DFT results

According to DFT-r2SCAN, Sc2RuZn3 [R-3m] has a TDDFT absorption depth at 30.4 nm of 8.7 nm, a TDDFT absorption depth at 58.4 nm of 17.2 nm, a 30.4 nm reflectivity calculated with time-dependent DFT of 2.46 % and a 58.4 nm reflectivity calculated with time-dependent DFT of 3 %.

According to DFT-r2SCAN, pyrite-type SnN2 has a TDDFT absorption depth at 30.4 nm of 14.4 nm, a TDDFT absorption depth at 58.4 nm of 10.1 nm, a 30.4 nm reflectivity calculated with time-dependent DFT of 1.06 % and a 58.4 nm reflectivity calculated with time-dependent DFT of 16.1 %.

At the DFT-r2SCAN level, LiAl3Si6 [Pmma] shows a TDDFT absorption depth at 30.4 nm of 322.8 nm, a TDDFT absorption depth at 58.4 nm of 125.3 nm, a 30.4 nm reflectivity calculated with time-dependent DFT of 0.14 % and a 58.4 nm reflectivity calculated with time-dependent DFT of 4.1 %.